Computed values

Crystal, Space group, Functional, Softest optical mode frequency at q = 0 (negative if unstable) [1/cm]
NiPd3In2, P-3m1, PET-OMat-S (machine-learned potential), 50.44